Within r²SCAN, a Zn atom (bonded to 4 O; 2.09 Å from the defect) at an O vacancy (charge +2; the missing O was bonded to 4 Zn; nearest metals Zn at 2.0 Å, Zn at 2.1 Å, Zn at 2.1 Å, Zn at 2.3 Å and Ga at 3.3 Å) in amorphous In-Ga-Zn oxide (In:Ga:Zn = 5:1:6) (remark: such values missed their lab check; a learned potential made the glass) is found to have a ⁶⁷Zn quadrupole coupling constant (C_Q) of 27.6 MHz and an asymmetry parameter of the nuclear quadrupole interaction of 0.27.
A Zn atom (bonded to 4 O; 3.02 Å from the defect) at interstitial H (charge -1; as a hydroxyl; nearest metals Zn at 2.4 Å, Zn at 2.6 Å, Zn at 2.7 Å, Zn at 2.9 Å and Zn at 3.0 Å) in amorphous indium zinc oxide with an atomic In:Zn ratio of 1:5 was studied in LAK on r2SCAN geometries (remark: such values missed their lab check; a learned potential made the glass; it may ionize in a larger cell; metals trap two of the electrons, and in HSE06 such forms are almost never as stable as charge +1), where its ⁶⁷Zn quadrupole coupling constant (C_Q) equals 14.2 MHz.
A Zn atom (bonded to 5 O at 1.96 to 2.37 Å) in amorphous gallium zinc oxide with an atomic Ga:Zn ratio of 1:5 (quenched sample no. 3, free of defects) was studied in r2SCAN with semicore states (remark: such values missed their lab check; a learned potential made the glass), where its ⁶⁷Zn quadrupole coupling constant (C_Q) equals -10.5 MHz.
Within r²SCAN, a Zn atom (bonded to 4 O; 3.23 Å from the defect) at interstitial H (charge -1; as a hydroxyl; nearest metals Ga at 2.4 Å, Ga at 2.6 Å, Ga at 2.6 Å, Zn at 2.7 Å and Zn at 2.8 Å) in amorphous phase of In-Ga-Zn-O with 1:1:4 cation stoichiometry (remark: such values missed their lab check; a learned potential made the glass; it may ionize in a larger cell; metals trap two of the electrons, and in HSE06 such forms are almost never as stable as charge +1; includes a lasting rearrangement of the glass) is found to have a ⁶⁷Zn quadrupole coupling constant (C_Q) of -8.4 MHz and an asymmetry parameter of the nuclear quadrupole interaction of 0.80.
Within HSE06 on r2SCAN geometries, a Zn atom (bonded to 4 O; 3.10 Å from the defect) at an O vacancy (charge +2; the missing O was bonded to 2 In and 2 Zn; nearest metals Zn at 2.2 Å, In at 2.5 Å, In at 2.6 Å, Zn at 2.7 Å and Zn at 3.1 Å) in amorphous indium zinc oxide with an atomic In:Zn ratio of 1:2 (remark: such values missed their lab check; a learned potential made the glass; the sign means little, as η is near 1) is found to have a ⁶⁷Zn quadrupole coupling constant (C_Q) of 17.2 MHz.
A Zn atom (bonded to 4 O at 1.91 to 2.18 Å) in amorphous phase of In-Ga-Zn-O with 1:2:1 cation stoichiometry (quenched sample no. 8, free of defects) was studied in LAK on r2SCAN geometries (remark: such values missed their lab check; a learned potential made the glass), where its ⁶⁷Zn quadrupole coupling constant (C_Q) equals 32.9 MHz.
Within r²SCAN, a Zn atom (bonded to 4 O; 3.04 Å from the defect) at interstitial H (charge -1; as H on metal; nearest metals Zn at 1.6 Å, Ga at 2.9 Å, In at 3.0 Å, Zn at 3.0 Å and In at 3.5 Å) in amorphous In-Ga-Zn oxide (In:Ga:Zn = 2:1:2) (remark: such values missed their lab check; a learned potential made the glass; usually not the lowest form at this charge) is found to have a ⁶⁷Zn quadrupole coupling constant (C_Q) of -21.2 MHz and an asymmetry parameter of the nuclear quadrupole interaction of 0.43.
A Zn atom (bonded to 3 O and 2 H; to 4 O without the defect; 1.76 Å from the defect) at an O vacancy holding two H (charge 0; as two H on metals; the missing O was bonded to 2 Ga and 1 Zn; nearest metals Ga at 1.8 Å, Zn at 2.0 Å, Zn at 3.0 Å, Zn at 3.1 Å and Ga at 3.2 Å) in amorphous Ga-Zn oxide (Ga:Zn = 1:1) was studied in HSE06 on r2SCAN geometries (remark: such values missed their lab check; a learned potential made the glass; includes a lasting rearrangement of the glass), where its ⁶⁷Zn quadrupole coupling constant (C_Q) equals 33.8 MHz.
A Zn atom (bonded to 3 O at 1.88 to 1.99 Å) in amorphous phase of In-Ga-Zn-O with 2:1:3 cation stoichiometry (quenched sample no. 3, free of defects) was studied in r2SCAN with semicore states (remark: such values missed their lab check; a learned potential made the glass), where its ⁶⁷Zn quadrupole coupling constant (C_Q) equals 51.8 MHz.
Within r2SCAN with semicore states, a Zn atom (bonded to 4 O at 1.94 to 2.01 Å) in amorphous In-Ga-Zn oxide (In:Ga:Zn = 2:3:1) (defect-free, quenched sample 8) (remark: such values missed their lab check; a learned potential made the glass) is found to have a ⁶⁷Zn quadrupole coupling constant (C_Q) of 15.9 MHz.
A Zn atom (bonded to 5 O; 3.73 Å from the defect) at an O vacancy holding one H (charge -1; as H on metal; the missing O was bonded to 2 In and 2 Zn; nearest metals Zn at 1.7 Å, Zn at 2.0 Å, In at 2.1 Å, In at 2.1 Å and In at 3.1 Å) in amorphous phase of In-Ga-Zn-O with 1:1:2 cation stoichiometry was studied in LAK on r2SCAN geometries (remark: such values missed their lab check; a learned potential made the glass; it may ionize in a larger cell; metals trap two of the electrons, and in HSE06 such forms are almost never as stable as charge +1), where its ⁶⁷Zn quadrupole coupling constant (C_Q) equals 17.5 MHz.
A Zn atom (neighbours O at 1.91, 1.97, 2.04 and 2.06 Å; nearest metal Zn at 2.89 Å; 3.25 Å from the defect) at interstitial H (charge +1; as a hydroxyl; nearest metals Zn at 2.4 Å, In at 2.6 Å, In at 2.8 Å, In at 2.9 Å and In at 3.0 Å) in amorphous indium zinc oxide with an atomic In:Zn ratio of 2:1 was studied in r²SCAN (remark: such values missed their lab check; a learned potential made the glass; the structure isn't a minimum in HSE06), where its ⁶⁷Zn quadrupole coupling constant (C_Q) equals 28.2 MHz and its asymmetry parameter of the nuclear quadrupole interaction equals 0.78.
A Zn atom (bonded to 4 O; 2.32 Å from the defect) at interstitial H (charge +1; as a hydroxyl; nearest metals Zn at 2.3 Å, Zn at 2.4 Å, In at 2.7 Å, Zn at 2.9 Å and Zn at 3.2 Å) in amorphous indium zinc oxide with an atomic In:Zn ratio of 1:3 was studied in LAK on r2SCAN geometries (remark: such values missed their lab check; a learned potential made the glass; includes a lasting rearrangement of the glass), where its ⁶⁷Zn quadrupole coupling constant (C_Q) equals 33.1 MHz.
A Zn atom (bonded to 4 O; 2.25 Å from the defect) at interstitial H (charge +1; as a hydroxyl; nearest metals Zn at 2.2 Å, In at 2.4 Å, In at 2.6 Å, Ga at 2.6 Å and In at 2.9 Å) in amorphous phase of In-Ga-Zn-O with 3:1:1 cation stoichiometry was studied in HSE06 on r2SCAN geometries (remark: such values missed their lab check; a learned potential made the glass), where its ⁶⁷Zn quadrupole coupling constant (C_Q) equals 21.7 MHz.
Within r²SCAN, a Zn atom (neighbours O at 1.93, 2.01, 2.04, 2.16 and 2.26 Å; nearest metal Zn at 2.84 Å; 2.36 Å from the defect) at interstitial H (charge +1; as a hydroxyl; nearest metals Zn at 2.4 Å, In at 2.6 Å, Zn at 2.7 Å, In at 2.7 Å and In at 2.8 Å) in amorphous indium zinc oxide with an atomic In:Zn ratio of 5:1 (remark: such values missed their lab check; a learned potential made the glass) is found to have a ⁶⁷Zn quadrupole coupling constant (C_Q) of -16.8 MHz and an asymmetry parameter of the nuclear quadrupole interaction of 0.41.
A Zn atom (bonded to 4 O; 3.69 Å from the defect) at an O vacancy with one H 2.2 Å away (charge -1; as H on metal; the missing O was bonded to 2 In and 1 Zn; the metals nearest to the vacant site are In at 1.6 Å, In at 1.8 Å, Zn at 2.3 Å, In at 3.2 Å and In at 3.3 Å) in amorphous indium zinc oxide with an atomic In:Zn ratio of 1:1 was studied in LAK on r2SCAN geometries (remark: such values missed their lab check; a learned potential made the glass; the structure isn't a minimum in HSE06; it may ionize in a larger cell; metals trap two of the electrons, and in HSE06 such forms are almost never as stable as charge +1), where its ⁶⁷Zn quadrupole coupling constant (C_Q) equals -20.5 MHz.
A Zn atom (bonded to 5 O; 3.78 Å from the defect) at an O vacancy (charge +2; the missing O was bonded to 2 Ga and 1 Zn; nearest metals Ga at 1.8 Å, Zn at 1.9 Å, Ga at 2.7 Å, In at 3.1 Å and Zn at 3.1 Å) in amorphous In-Ga-Zn oxide (In:Ga:Zn = 1:3:6) was studied in HSE06 on r2SCAN geometries (remark: such values missed their lab check; a learned potential made the glass), where its ⁶⁷Zn quadrupole coupling constant (C_Q) equals 6.0 MHz.
A Zn atom (bonded to 4 O; 3.77 Å from the defect) (the lower in coupling of 2 such) at an O vacancy with one H 3.8 Å away (charge -1; as H on metal; the missing O was bonded to 2 Ga and 1 Zn; the metals nearest to the vacant site are Zn at 1.7 Å, Ga at 1.8 Å, Zn at 2.1 Å, Zn at 2.4 Å and Zn at 2.8 Å) in amorphous gallium zinc oxide with an atomic Ga:Zn ratio of 1:2 was studied in LAK on r2SCAN geometries (remark: such values missed their lab check; a learned potential made the glass; metals trap two of the electrons, and in HSE06 such forms are almost never as stable as charge +1), where its ⁶⁷Zn quadrupole coupling constant (C_Q) equals 15.3 MHz.
Within HSE06 on r2SCAN geometries, a Zn atom (bonded to 4 O; 3.92 Å from the defect) at interstitial H (charge -1; as H on metal; nearest metals In at 1.9 Å, Ga at 1.9 Å, Zn at 2.0 Å, Ga at 3.1 Å and Ga at 3.3 Å) in amorphous phase of In-Ga-Zn-O with 1:3:2 cation stoichiometry (remark: such values missed their lab check; a learned potential made the glass; usually not the lowest form at this charge) is found to have a ⁶⁷Zn quadrupole coupling constant (C_Q) of 25.8 MHz.
Within HSE06 on r2SCAN geometries, a Zn atom (bonded to 5 O; 3.63 Å from the defect) at an O vacancy holding one H (charge +1; as H on metal; the missing O was bonded to 3 Ga; nearest metals Ga at 1.8 Å, Ga at 2.1 Å, Ga at 2.9 Å, Ga at 3.1 Å and Ga at 3.7 Å) in amorphous gallium zinc oxide with an atomic Ga:Zn ratio of 5:1 (remark: such values missed their lab check; a learned potential made the glass; includes a lasting rearrangement of the glass) is found to have a ⁶⁷Zn quadrupole coupling constant (C_Q) of 19.6 MHz.
Within LAK on r2SCAN geometries, a Zn atom (neighbours O at 1.94, 2.01 and 2.03 Å; H at 1.62 Å; nearest metal Ga at 2.92 Å; 1.57 Å from the defect) at an O vacancy holding one H (charge +1; as H on metal; the missing O was bonded to 2 Ga and 1 Zn; nearest metals Zn at 1.6 Å, Ga at 1.7 Å, Ga at 3.1 Å, Ga at 3.1 Å and Ga at 3.3 Å) in amorphous phase of In-Ga-Zn-O with 1:4:1 cation stoichiometry (remark: such values missed their lab check; a learned potential made the glass) is found to have a ⁶⁷Zn quadrupole coupling constant (C_Q) of 19.9 MHz and an asymmetry parameter of the nuclear quadrupole interaction of 0.40.
A Zn atom (bonded to 5 O; to 4 O without the defect; 3.95 Å from the defect) at an O vacancy (charge 0; the missing O was bonded to 2 Ga and 2 Zn; nearest metals Ga at 1.6 Å, Ga at 1.8 Å, Zn at 2.5 Å, Zn at 2.6 Å and Zn at 2.8 Å) in amorphous gallium zinc oxide with an atomic Ga:Zn ratio of 2:1 was studied in HSE06 on r2SCAN geometries (remark: such values missed their lab check; a learned potential made the glass; the sign means little, as η is near 1), where its ⁶⁷Zn quadrupole coupling constant (C_Q) equals 20.6 MHz.
Within HSE06 on r2SCAN geometries, a Zn atom (bonded to 4 O; 3.77 Å from the defect) at an O vacancy (charge +2; the missing O was bonded to 3 In; nearest metals In at 2.1 Å, In at 2.2 Å, In at 2.4 Å, Ga at 3.2 Å and In at 3.3 Å) in amorphous InGaZnO4 (remark: such values missed their lab check; a learned potential made the glass) is found to have a ⁶⁷Zn quadrupole coupling constant (C_Q) of -28.1 MHz.